Simulation summary

formula & space group & method & result \\
\hline
MnPtHfO$_{6}$ & P4$_{2}$nm & r2SCAN+U & maximum sphere-projected spin moment 2.63 Bohr magnetons; relative energy of the lowest-lying non-altermagnetic spin structure (lowest altermagnet taken as zero) -5.1 meV per magnetic atom \\
Mn$_{2}$P$_{3}$ & C2/m & r2SCAN & maximum sphere-projected spin moment 2.33 Bohr magnetons \\